Computed values

1. lanthanum ruthenium germanide La3Ru2Ge3 (space group C2/m, #12): r²SCAN volume 23.6 Å³/atom
2. CoS2O7 (space group P-1, #2): PET-OMat-S (machine-learned potential) (remark: without LO-TO splitting) top optical phonon 1268 cm-1